Calculated properties

According to r²SCAN+D3(BJ), orthorhombic CuTe (under biaxial strain of +4.5% in the (001) plane, other dimensions fixed) has a calculated Eg of 0.00 eV.